Relaxed structures from a DFT study of Zn on Ga's site at the threading screw (c-type) dislocation in GaN (P63mc)

They can include metastable forms and reference structures, such as a clean host or a free molecule. Learned potentials proposed many of the starting structures, and made any amorphous part.

The defect in the dipole's cell (Ga335N336Zn, charge -1), relaxed in r2SCAN:
672
Lattice="17.5781 -19.2567 2.5678 20.6375 19.2567 -2.5087 0 0 10.3674" pbc="T T T"
N 15.386 13.302 -1.399
N 16.97 10.534 -1.34
N 23.315 10.563 -1.303
N 24.898 13.328 -1.289
N 20.141 10.553 -1.242
N 18.55 13.314 -1.189
N 21.724 13.324 -1.158
N 23.296 16.093 -0.986
Ga 13.751 8.706 -0.919
Ga 26.523 8.726 -0.889
N 20.123 16.085 -0.941
Ga 15.347 11.463 -0.808
Ga 15.344 5.953 -0.658
Ga 24.923 5.986 -0.679
Ga 16.942 8.707 -0.684
Ga 23.33 8.727 -0.667
Ga 24.926 11.475 -0.731
Ga 20.135 8.72 -0.598
Ga 18.534 11.464 -0.619
Ga 21.73 11.471 -0.596
Ga 16.932 14.217 -0.578
Ga 18.541 5.965 -0.508
Ga 21.733 5.979 -0.512
Ga 20.125 14.214 -0.457
Ga 23.32 14.221 -0.507
Ga 16.953 3.215 -0.326
Ga 20.144 3.226 -0.277
Ga 23.326 3.243 -0.345
N 4.248 3.24 -0.248
Ga 18.515 16.956 -0.235
Ga 21.703 16.964 -0.219
Ga 12.197 0.463 0.022
Ga 15.385 0.469 -0.007
Ga 18.569 0.471 0.006
Ga 21.741 0.483 0.014
Ga 24.887 0.512 -0.011
N 32.808 3.21 0.004
N 7.494 3.229 0.061
N 9.263 0.388 0.236
Ga 2.631 2.287 0.235
Ga 23.388 -2.264 0.382
Ga 5.827 2.286 0.356
Ga 34.458 2.259 0.386
N 28.258 -3.17 0.489
Ga 13.826 -2.283 0.483
N 9.051 5.949 0.504
N 31.229 5.963 0.472
Ga 26.576 -2.243 0.614
Ga 31.252 2.215 0.631
N 29.582 3.203 0.634
N 10.619 8.703 0.695
N 29.657 8.729 0.734
Ga 24.985 -5.016 0.782
N 8.95 -3.147 0.778
N 10.738 3.214 0.81
Ga 32.867 5.007 0.849
N 7.432 -5.926 0.92
Ga 12.244 -5.024 0.909
Ga 10.634 -2.243 0.939
Ga 9.05 2.386 0.875
Ga 7.393 5.033 0.874
N 28.066 5.962 0.926
N 12.221 5.945 0.972
N 13.793 8.697 1.037
Ga 10.651 -7.773 1.141
Ga 26.571 -7.779 1.079
N 26.487 8.73 1.067
N 15.394 11.439 1.146
Ga 28.163 -4.996 1.181
N 31.415 -3.143 1.206
Ga 8.987 7.781 1.15
N 24.901 11.495 1.224
N 5.816 -3.165 1.318
N 26.494 3.174 1.333
Ga 29.714 5.008 1.307
N 15.372 5.921 1.299
N 24.903 5.956 1.276
N 16.966 8.687 1.27
N 23.315 8.721 1.287
N 18.555 11.466 1.335
Ga 29.745 -7.779 1.44
Ga 9.064 -4.986 1.364
N 13.8 3.138 1.439
Ga 10.583 5.026 1.392
N 18.552 5.933 1.446
N 21.73 5.949 1.443
N 20.139 8.708 1.356
N 21.727 11.481 1.358
N 16.981 14.231 1.378
N 23.311 14.252 1.448
Ga 7.478 -7.773 1.498
N 34.533 -3.164 1.527
Ga 29.775 -2.212 1.536
Ga 12.165 7.79 1.536
Ga 28.116 7.797 1.542
N 20.14 14.238 1.497
N 16.972 3.166 1.632
N 23.332 3.184 1.612
Ga 13.758 10.542 1.643
Ga 31.34 -5.003 1.666
N 7.163 -0.372 1.667
N 28.255 0.354 1.714
N 20.153 3.18 1.679
Ga 26.523 10.563 1.716
N 18.55 16.997 1.72
N 21.715 17.002 1.735
Ga 5.876 -5.032 1.786
N 4.164 -0.391 1.81
Ga 28.129 2.288 1.829
Ga 26.531 5.052 1.81
Ga 15.347 7.786 1.838
Ga 24.931 7.809 1.846
Ga 15.371 13.26 1.833
Ga 7.396 -2.253 1.892
N 1.024 -0.409 1.859
N 32.883 -0.36 1.872
N 36.069 -0.408 1.928
N 15.413 0.395 1.95
Ga 13.751 5.03 1.869
Ga 16.949 10.531 1.89
Ga 23.333 10.56 1.927
Ga 24.928 13.317 1.938
N 29.548 -0.282 2.047
N 12.251 0.291 1.977
N 18.588 0.419 1.962
N 21.774 0.426 1.971
N 24.978 0.414 1.954
Ga 18.544 7.793 1.997
Ga 21.737 7.806 2.001
Ga 20.137 10.55 1.988
Ga 18.537 13.293 2.042
Ga 12.229 2.221 2.056
Ga 16.949 5.044 2.098
Ga 23.338 5.059 2.082
Ga 21.731 13.304 2.071
Ga 4.248 -2.28 2.191
Ga 32.903 -2.289 2.155
N 2.619 2.351 2.191
Ga 20.145 5.052 2.162
Ga 23.32 16.057 2.241
N 15.399 -16.024 2.308
N 18.611 -16.022 2.254
N 17.016 -2.336 2.279
N 20.207 -2.325 2.262
N 23.41 -2.322 2.341
Ga 8.805 0.344 2.311
Ga 15.381 2.29 2.318
Ga 24.942 2.312 2.279
N 34.445 2.347 2.347
N 5.804 2.379 2.305
Ga 20.123 16.044 2.287
N 13.837 -2.361 2.435
Ga 18.564 2.301 2.397
Ga 21.753 2.309 2.395
N 17.001 -13.289 2.504
N 20.211 -13.285 2.512
N 18.612 -5.071 2.485
N 21.811 -5.063 2.533
N 18.608 -10.549 2.607
N 17.01 -7.814 2.631
N 20.212 -7.807 2.617
N 15.418 -5.08 2.585
N 26.642 -2.341 2.593
Ga 2.598 0.461 2.593
Ga 5.716 0.473 2.587
N 31.228 2.427 2.63
N 13.788 -13.294 2.655
N 23.424 -13.29 2.693
N 15.402 -10.554 2.685
N 21.814 -10.546 2.685
N 25.009 -5.051 2.737
Ga 17.006 -0.452 2.701
Ga 20.185 -0.444 2.703
Ga 23.376 -0.432 2.729
Ga 26.587 -0.43 2.748
Ga 34.477 0.441 2.693
Ga 31.368 0.543 2.686
Ga 37.65 0.451 2.671
Ga 17.012 -16.976 2.805
N 13.812 -7.817 2.796
N 23.412 -7.801 2.755
Ga 13.846 -0.458 2.754
N 8.963 2.27 2.83
N 7.421 5.059 2.828
N 32.847 5.078 2.805
N 25.015 -10.551 2.917
N 12.199 -10.54 2.909
N 12.232 -5.091 2.861
N 10.68 -2.421 2.899
N 26.602 -7.799 3.035
Ga 18.617 -3.201 2.978
Ga 21.804 -3.189 3.014
Ga 4.2 3.212 2.978
Ga 15.416 -14.23 3.127
Ga 18.606 -14.223 3.062
Ga 21.792 -14.22 3.149
N 10.61 -7.773 3.099
N 28.203 -5.064 3.14
Ga 15.444 -3.21 3.067
Ga 10.717 -0.535 3.108
N 9.031 7.766 3.108
Ga 17.015 -11.473 3.238
Ga 20.201 -11.466 3.241
Ga 17.028 -5.962 3.204
Ga 20.21 -5.951 3.182
Ga 25.004 -3.166 3.186
Ga 32.87 3.193 3.224
Ga 15.43 -8.723 3.342
Ga 18.614 -8.713 3.257
Ga 21.798 -8.706 3.323
Ga 23.394 -5.941 3.31
N 9.011 -4.992 3.325
Ga 7.376 3.179 3.273
N 29.633 5.033 3.268
Ga 13.826 -11.476 3.387
Ga 23.385 -11.467 3.403
N 29.787 -7.802 3.397
Ga 13.853 -5.976 3.384
Ga 12.303 -3.241 3.365
N 10.627 4.971 3.354
Ga 24.977 -8.709 3.538
N 7.435 -7.756 3.456
N 29.924 -2.476 3.497
N 12.205 7.753 3.494
N 28.069 7.795 3.499
Ga 12.239 -8.709 3.57
Ga 26.563 -5.949 3.604
N 31.422 -5.091 3.629
N 13.793 10.53 3.599
Ga 10.65 -11.474 3.679
Ga 10.655 -5.936 3.727
N 5.846 -4.981 3.745
Ga 28.196 -3.234 3.707
Ga 8.979 5.927 3.728
Ga 31.289 5.94 3.697
N 26.489 10.564 3.671
N 27.953 2.259 3.783
N 13.796 4.986 3.826
N 26.46 5.045 3.765
N 15.378 7.764 3.794
N 24.896 7.804 3.801
N 16.97 10.533 3.842
N 15.392 13.297 3.777
Ga 9.064 -8.699 3.901
Ga 28.154 -8.71 3.867
N 7.43 -2.172 3.851
Ga 29.633 3.204 3.868
N 18.555 7.779 3.949
Ga 10.574 8.703 3.922
N 20.14 10.553 3.941
N 23.314 10.563 3.881
N 24.897 13.328 3.894
Ga 29.757 -5.965 4.026
Ga 9.079 -3.166 3.982
N 12.242 2.178 4.001
Ga 10.566 3.14 4.003
N 23.304 5.041 4.035
N 21.726 7.796 3.954
Ga 29.703 8.716 3.961
N 18.548 13.316 3.996
N 21.723 13.325 4.026
Ga 7.478 -5.932 4.147
N 32.993 -2.254 4.106
N 4.256 -2.233 4.147
Ga 29.729 -0.696 4.125
N 16.967 5.013 4.052
N 20.14 5.028 4.115
N 24.87 2.284 4.23
Ga 12.155 5.936 4.199
Ga 28.109 5.967 4.154
N 20.113 16.086 4.242
N 23.292 16.093 4.197
N 15.383 2.248 4.272
N 21.726 2.276 4.349
Ga 13.751 8.706 4.266
Ga 26.523 8.726 4.295
Ga 31.396 -3.304 4.392
N 18.558 2.266 4.352
Ga 15.349 11.462 4.384
Ga 5.895 -3.177 4.543
N 2.644 0.501 4.546
N 5.848 0.534 4.52
Ga 15.344 5.954 4.526
Ga 24.922 5.987 4.504
Ga 16.942 8.707 4.5
Ga 23.329 8.728 4.516
Ga 24.925 11.475 4.453
N 31.312 0.419 4.64
N 34.493 0.484 4.648
N 37.671 0.492 4.626
Ga 26.506 3.254 4.56
Ga 20.135 8.72 4.586
Ga 18.534 11.465 4.565
Ga 21.73 11.472 4.588
Ga 16.928 14.216 4.613
N 13.776 -0.508 4.71
N 16.976 -0.49 4.655
N 20.156 -0.482 4.657
N 23.311 -0.478 4.681
N 26.396 -0.481 4.707
Ga 13.743 3.202 4.662
Ga 18.541 5.966 4.675
Ga 21.733 5.979 4.672
Ga 20.123 14.215 4.727
Ga 23.32 14.222 4.677
N 17.006 -16.916 4.762
Ga 34.516 -3.223 4.754
Ga 23.325 3.244 4.839
N 18.598 -3.227 4.933
Ga 7.505 -0.404 4.905
Ga 28.005 0.51 4.916
N 4.247 3.24 4.936
Ga 16.953 3.215 4.858
Ga 20.143 3.226 4.907
N 18.604 -14.175 5.016
N 15.393 -3.232 5.024
N 21.801 -3.222 4.97
Ga 4.255 -0.45 5.043
Ga 18.502 16.956 4.955
Ga 21.698 16.964 4.964
N 15.405 -14.18 5.082
N 21.801 -14.167 5.103
N 20.211 -5.964 5.137
N 25.009 -3.219 5.145
Ga 1.052 -0.462 5.087
Ga 32.887 -0.51 5.091
N 10.465 -0.406 5.089
N 17.006 -11.443 5.192
N 20.208 -11.438 5.194
N 18.609 -8.704 5.211
N 17.005 -5.968 5.159
Ga 36.079 -0.476 5.155
Ga 12.197 0.464 5.206
Ga 15.384 0.469 5.177
Ga 18.568 0.472 5.19
Ga 21.738 0.483 5.198
Ga 24.88 0.514 5.174
N 7.493 3.228 5.245
N 32.806 3.207 5.186
N 13.804 -11.444 5.343
N 15.405 -8.706 5.297
N 21.814 -8.705 5.278
N 13.796 -5.964 5.341
N 23.417 -5.964 5.267
N 12.168 -3.206 5.329
N 23.41 -11.45 5.358
N 9.263 0.387 5.42
Ga 2.63 2.287 5.419
Ga 15.413 -16.062 5.535
Ga 18.599 -16.052 5.482
N 12.199 -8.703 5.527
N 25.015 -8.718 5.494
Ga 17.007 -2.283 5.508
Ga 20.195 -2.278 5.489
Ga 5.826 2.286 5.54
N 10.608 -11.465 5.637
N 26.617 -5.959 5.562
Ga 23.382 -2.264 5.566
Ga 34.454 2.253 5.57
Ga 17.01 -13.304 5.733
Ga 20.193 -13.297 5.741
N 10.592 -5.936 5.687
Ga 18.611 -5.035 5.715
N 28.236 -3.174 5.662
Ga 13.825 -2.283 5.667
N 9.05 5.947 5.687
N 31.229 5.962 5.656
Ga 18.607 -10.545 5.837
N 28.198 -8.729 5.824
Ga 20.205 -7.787 5.847
Ga 15.426 -5.039 5.815
Ga 21.799 -5.028 5.762
Ga 26.558 -2.242 5.8
Ga 31.249 2.219 5.822
N 29.58 3.203 5.817
Ga 13.83 -13.306 5.88
Ga 23.376 -13.302 5.919
Ga 15.423 -10.55 5.914
Ga 21.793 -10.542 5.914
N 9.021 -8.701 5.857
Ga 17.018 -7.793 5.861
N 10.616 8.697 5.879
N 29.657 8.729 5.918
Ga 13.833 -7.793 6.026
Ga 23.392 -7.785 5.984
N 29.788 -5.956 5.978
Ga 24.981 -5.017 5.966
N 8.949 -3.147 5.962
N 10.738 3.213 5.994
Ga 32.867 5.006 6.032
Ga 24.979 -10.552 6.144
Ga 12.238 -10.549 6.136
N 7.431 -5.926 6.104
Ga 12.244 -5.024 6.093
Ga 10.634 -2.244 6.123
Ga 9.049 2.385 6.058
Ga 7.392 5.031 6.058
N 28.066 5.962 6.109
N 12.221 5.944 6.156
N 13.793 8.695 6.221
Ga 10.65 -7.773 6.325
Ga 26.57 -7.78 6.262
N 31.384 -3.167 6.321
Ga 8.985 7.778 6.334
N 26.487 8.73 6.25
N 15.401 11.43 6.334
Ga 28.154 -4.998 6.369
N 24.902 11.495 6.408
Ga 9.063 -4.986 6.548
N 5.814 -3.165 6.502
N 26.49 3.178 6.517
Ga 29.713 5.009 6.49
N 15.372 5.92 6.483
N 24.902 5.957 6.459
N 16.968 8.683 6.454
N 20.14 8.707 6.54
N 23.315 8.721 6.471
N 18.557 11.466 6.518
N 21.728 11.48 6.541
Ga 29.741 -7.782 6.629
N 13.799 3.137 6.623
Ga 10.582 5.025 6.575
N 18.553 5.932 6.63
N 21.73 5.949 6.626
N 16.979 14.231 6.565
N 23.312 14.252 6.632
Ga 7.478 -7.773 6.682
N 34.511 -3.164 6.709
Ga 29.733 -2.209 6.713
Ga 12.164 7.79 6.719
Ga 28.116 7.797 6.726
N 20.142 14.237 6.681
N 16.971 3.166 6.815
N 23.33 3.185 6.796
Ga 13.757 10.543 6.822
Ga 31.331 -5.035 6.868
N 7.162 -0.372 6.85
N 28.247 0.366 6.895
N 20.152 3.179 6.863
Ga 26.524 10.563 6.899
N 18.567 16.996 6.905
N 21.722 17.002 6.918
Ga 5.876 -5.032 6.97
N 1.02 -0.408 7.042
N 4.163 -0.391 6.993
Ga 28.124 2.295 7.016
Ga 26.529 5.054 6.995
Ga 15.347 7.786 7.021
Ga 24.931 7.81 7.03
Ga 15.354 13.268 7.009
Ga 7.395 -2.253 7.076
N 32.862 -0.363 7.054
N 36.061 -0.409 7.112
N 15.413 0.395 7.133
N 18.587 0.419 7.146
N 24.975 0.417 7.138
Ga 13.751 5.03 7.052
Ga 16.951 10.528 7.074
Ga 23.333 10.56 7.111
Ga 24.929 13.317 7.122
N 29.55 -0.256 7.198
N 12.25 0.29 7.161
N 21.773 0.426 7.155
Ga 12.229 2.221 7.239
Ga 18.545 7.792 7.18
Ga 21.738 7.806 7.184
Ga 20.138 10.55 7.171
Ga 18.535 13.294 7.223
Ga 16.949 5.044 7.281
Ga 20.145 5.052 7.346
Ga 23.338 5.06 7.266
Ga 21.732 13.303 7.254
N 18.609 -16.023 7.438
Ga 4.246 -2.28 7.375
N 20.204 -2.326 7.446
Ga 32.88 -2.294 7.38
N 2.618 2.351 7.375
Ga 23.323 16.057 7.424
N 15.395 -16.03 7.492
N 17.015 -2.336 7.463
N 23.403 -2.322 7.524
Ga 8.805 0.344 7.495
Ga 15.38 2.289 7.502
Ga 24.941 2.314 7.463
N 34.442 2.343 7.529
N 5.804 2.379 7.489
Ga 20.131 16.043 7.47
N 13.836 -2.361 7.619
Ga 18.564 2.301 7.581
Ga 21.752 2.309 7.579
N 17 -13.291 7.688
N 20.211 -13.285 7.696
N 18.611 -5.071 7.669
N 21.808 -5.063 7.717
N 13.787 -13.295 7.838
N 18.607 -10.55 7.791
N 17.009 -7.814 7.815
N 20.21 -7.807 7.801
N 15.418 -5.081 7.769
N 26.624 -2.339 7.77
Ga 2.596 0.461 7.777
Ga 5.715 0.473 7.771
N 31.227 2.437 7.82
N 23.423 -13.291 7.877
N 15.401 -10.555 7.869
N 21.813 -10.547 7.869
N 23.41 -7.802 7.939
N 25.004 -5.052 7.922
Ga 13.845 -0.458 7.938
Ga 17.006 -0.452 7.884
Ga 20.184 -0.444 7.886
Ga 23.375 -0.432 7.912
Ga 26.585 -0.432 7.934
Ga 34.466 0.434 7.883
Ga 37.646 0.45 7.856
Ga 31.355 0.553 7.878
Ga 17.011 -16.977 7.989
N 13.812 -7.817 7.979
N 12.232 -5.091 8.045
N 8.963 2.27 8.014
N 7.421 5.059 8.012
N 32.848 5.08 7.988
N 25.013 -10.554 8.101
N 12.199 -10.54 8.093
N 10.68 -2.421 8.083
Ga 18.605 -14.224 8.245
N 26.597 -7.804 8.218
Ga 18.615 -3.201 8.162
Ga 21.802 -3.189 8.198
Ga 4.2 3.212 8.162
Ga 15.414 -14.233 8.31
Ga 21.791 -14.221 8.333
N 10.61 -7.773 8.282
N 28.193 -5.074 8.325
Ga 15.444 -3.21 8.251
Ga 10.717 -0.535 8.292
N 9.031 7.766 8.292
Ga 17.014 -11.475 8.422
Ga 20.201 -11.467 8.425
Ga 18.613 -8.714 8.441
Ga 17.027 -5.962 8.388
Ga 20.209 -5.952 8.366
Ga 24.999 -3.167 8.37
Ga 32.872 3.196 8.41
Ga 15.429 -8.724 8.526
Ga 21.797 -8.707 8.507
Ga 23.392 -5.942 8.494
N 9.011 -4.992 8.509
Ga 12.303 -3.241 8.549
Ga 7.376 3.179 8.457
N 10.627 4.971 8.538
N 29.633 5.035 8.451
Ga 13.825 -11.477 8.571
Ga 23.383 -11.468 8.587
N 7.435 -7.756 8.639
N 29.776 -7.814 8.583
Ga 13.853 -5.976 8.568
N 29.889 -2.487 8.612
Ga 24.975 -8.712 8.721
N 12.205 7.753 8.678
N 28.069 7.795 8.683
Ga 12.239 -8.709 8.754
Ga 26.559 -5.953 8.788
N 31.413 -5.155 8.773
N 13.793 10.529 8.781
Ga 10.65 -11.475 8.863
Ga 10.656 -5.936 8.911
N 5.847 -4.981 8.928
Ga 28.204 -3.243 8.89
N 26.461 5.044 8.95
Ga 8.979 5.927 8.912
Ga 31.289 5.941 8.881
N 26.489 10.563 8.855
N 7.431 -2.172 9.034
N 27.959 2.257 8.97
N 13.796 4.986 9.01
N 15.378 7.764 8.978
N 24.896 7.803 8.985
Ga 9.064 -8.699 9.085
Ga 28.149 -8.716 9.052
Ga 29.635 3.207 9.053
N 18.555 7.779 9.134
N 21.726 7.795 9.137
Ga 10.575 8.704 9.106
Ga 29.703 8.716 9.145
Ga 29.764 -5.965 9.207
Ga 9.08 -3.167 9.166
N 12.242 2.177 9.185
Ga 10.566 3.14 9.187
N 16.967 5.012 9.236
N 23.305 5.04 9.219
Ga 7.479 -5.933 9.331
N 4.258 -2.233 9.33
N 33.052 -2.207 9.293
Ga 29.732 -0.734 9.283
N 20.14 5.027 9.299
Ga 28.109 5.968 9.338
N 24.873 2.283 9.414
Ga 12.155 5.936 9.383
N 15.383 2.247 9.456
N 18.558 2.266 9.535
N 21.727 2.276 9.533
Zn 31.402 -3.322 9.58
Ga 5.897 -3.177 9.726
N 2.646 0.502 9.729
N 5.849 0.535 9.704
Ga 26.509 3.251 9.744
N 16.977 -0.49 9.839
N 20.158 -0.482 9.841
N 31.31 0.417 9.832
N 34.503 0.501 9.835
N 37.675 0.494 9.81
Ga 13.743 3.202 9.845
N 17.004 -16.917 9.946
Ga 34.515 -3.214 9.933
N 13.777 -0.508 9.894
N 23.316 -0.478 9.865
N 26.408 -0.479 9.895
N 18.6 -3.226 10.117
Ga 7.505 -0.404 10.088
Ga 28.03 0.497 10.096
N 18.604 -14.175 10.2
N 15.393 -3.232 10.208
N 21.805 -3.222 10.155
Ga 4.256 -0.45 10.226
N 15.404 -14.181 10.266
N 21.801 -14.167 10.286
N 17.006 -5.967 10.342
N 20.212 -5.964 10.321
N 25.019 -3.217 10.332
Ga 1.054 -0.462 10.27
Ga 32.896 -0.513 10.262
Ga 36.081 -0.475 10.334
N 10.465 -0.406 10.273
N 17.006 -11.443 10.376
N 20.208 -11.439 10.378
N 18.61 -8.704 10.394
N 13.804 -11.444 10.526
N 23.41 -11.449 10.542
N 15.405 -8.706 10.48
N 21.815 -8.704 10.461
N 13.797 -5.964 10.525
N 23.42 -5.963 10.451
N 12.168 -3.206 10.513
Ga 15.411 -16.064 10.718
Ga 18.597 -16.053 10.666
N 12.2 -8.703 10.711
N 25.016 -8.718 10.679
N 26.621 -5.958 10.748
Ga 17.008 -2.283 10.692
Ga 20.197 -2.278 10.673
N 10.608 -11.464 10.82
Ga 17.009 -13.305 10.917
Ga 20.193 -13.297 10.925
N 10.592 -5.936 10.87
Ga 18.612 -5.035 10.899
Ga 21.801 -5.028 10.946
Ga 18.607 -10.546 11.021
N 9.021 -8.7 11.041
N 28.198 -8.728 11.01
Ga 17.019 -7.792 11.045
Ga 20.205 -7.787 11.031
Ga 15.427 -5.039 10.999
Ga 13.83 -13.305 11.064
Ga 23.376 -13.301 11.103
Ga 15.423 -10.55 11.098
Ga 21.793 -10.542 11.098
Ga 13.833 -7.793 11.209
Ga 23.392 -7.784 11.168
N 29.799 -5.951 11.171
Ga 24.98 -10.551 11.328
Ga 12.238 -10.549 11.32
